Calculated properties

Compound, Space group, Case, Method, Remark, Result
trigonal C3 Ge2 Si3, "P3m1, no. 156", +1.5% shear strain between [11-20] and [1-100], AM05, -, electronic DOS in a window of about ±0.2 eV centered on the Fermi energy 0.310 states/eV per atom; strain-induced change in total energy -6.509 meV atom⁻¹; stress in shear 1.486 GPa
trigonal FrRbAg2Te2 (francium rubidium silver telluride), "P-3m1, no. 164", -, PET-MAD-S 1.6 (machine-learned potential), -, volume per atom 37.0 Å³ per atom
orthorhombic Ti-Au compound TiAu5, "Cmmm, no. 65", at 20 GPa, GGA-PBEsol, -, volume per atom 15.3 Å³ per atom
trigonal As3 Ga6 P2 Sb1, "P3m1, no. 156", -, HSE, -, theoretical band gap 0.36 eV
hexagonal Ga1 N2 Si1 Ta4, "P-6m2, no. 187", -, r²SCAN, -, crystal density 13.15 g/cm³; nearest-neighbor distance averaged over all atoms 2.329 Å; lattice parameter along the a axis 2.982 Å; unit-cell parameter c 13.94 Å; avg. NN distance at the Ta site (3 neighbors) 2.197 Å
BeZnS2, R3m, -1.6% biaxial strain in the (0001) plane, HSE, -, theoretical direct band gap 4.462 eV
tetragonal ordered Hf0.5Zr0.5Au4, "P4/m, no. 83", -, PET-OMat-S (machine-learned potential), -, G_Hill 35.80 GPa; VRH Young's modulus 99.22 GPa; elastic constant C11 174.3 GPa; elastic constant C12 126.5 GPa; elastic constant C13 131.2 GPa; elastic constant C33 177.4 GPa
triclinic As1 Na2 P1 S4, "P1, no. 1", -, r2SCAN+D3(BJ), -, static dielectric constant 7.6
3R-MoS2, -, -, optPBE-vdW, -, minimum optical phonon frequency ω_min at the Γ point (imaginary modes negative) 273.3 cm-1
YScAg4, C2/m, +1% biaxial strain in the (010) plane, GGA-PBEsol, -, volume per atom 19.4 Å³ per atom
orthorhombic Zr-Au-Cu compound ZrAuCu2, "Pmm2, no. 25", -, PET-MAD-S 1.6 (machine-learned potential), doubtful: it relaxed to a cell whose proportions differ from the given one's by over 8%, minimum optical phonon frequency ω_min at the Γ point (imaginary modes negative) 94.76 cm-1
Mg3Au2Cu, Cmmm, on the lattice of Mg3Ir2Cu, HSE, -, theoretical band gap 0.00 eV